DFT results

* Mo(110) (clean), gain peak (mostly the C-H stretch of CH3 bonded to Al and Mo) in the infrared difference spectrum (after less before, reacting groups only, field normal to the surface, 20 cm-1 line width) of the step AlHMe2 → AlMe2* + H*, computational cell 1.1 nm² in area: r2SCAN+rVV10 (remark: not checked against measurements; the product may have lower forms) integrated absorption intensity A gained per cell, as for one IR line of equal height 2.5 km/mol
* α-cristobalite SiO2(101) with 4.9 single silanols per nm², gain peak (mostly the O-H stretch of hydrogen-bonded OH bonded to Si; the lower in wavenumber of 2 such) in the infrared difference spectrum (after less before, reacting groups only, field normal to the surface, 20 cm-1 line width) of the step O-HfCl3* + HCOOH → O-HfCl2(O2CH)* + HCl (earlier: HfCl4 binds at O-H and loses Cl as HCl), 1.6 nm² cell: r2SCAN+rVV10 (remark: not checked against measurements; the product may have lower forms) integrated absorption intensity A gained per cell, as for one IR line of equal height 140 km/mol
* otherwise H-saturated Si(110) surface, gain peak (mostly the Ge-H stretch of GeH3 bonded to Si; the higher in wavenumber of 2 such) in the infrared difference spectrum (after less before, reacting groups only, field normal to the surface, 20 cm-1 line width) of the step Ge2H6(g) → GeH3* + GeH3* (at two top atoms that face each other across a trough (bare Si and bare Si)), computational cell 1.3 nm² in area: r2SCAN+rVV10 (remark: not checked against measurements; the product may have lower forms) integrated absorption intensity A gained per cell, as for one IR line of equal height 16 km/mol
* bare (10-10) surface of AlN, gain peak (mostly the C-H stretch of CH3 bonded to N) in the infrared difference spectrum (after less before, reacting groups only, field normal to the surface, 20 cm-1 line width) of the step Hf(NMe2)4 → Hf(NMe2)3* + NMe2*, computational cell 0.9 nm² in area: r2SCAN+rVV10 (remark: not checked against measurements; the product may have lower forms) integrated absorption intensity A gained per cell, as for one IR line of equal height 39 km/mol
* Ir(111) with 0.25 ML of O in fcc hollows, (2×2), gain peak (mostly the C-H stretch of CH bonded to two C and Ir) in the infrared difference spectrum (after less before, reacting groups only, field normal to the surface, 20 cm-1 line width) of the step RuCp2 → Ru(C5H5)* + C5H5*, computational cell 1.0 nm² in area: r2SCAN+rVV10 (remark: not checked against measurements; the product may have lower forms) integrated absorption intensity A gained per cell, as for one IR line of equal height 1.3 km/mol
* Ru(0001) covered by a quarter monolayer of hcp-hollow O in a (2×2) structure, gain peak (mostly the rock of CH3 bonded to N) in the infrared difference spectrum (after less before, reacting groups only, field normal to the surface, 20 cm-1 line width) of the step Hf(NMe2)4 → Hf(NMe2)3* + NMe2*, computational cell 1.0 nm² in area: r2SCAN+rVV10 (remark: not checked against measurements; the product may have lower forms) integrated absorption intensity A gained per cell, as for one IR line of equal height 5.2 km/mol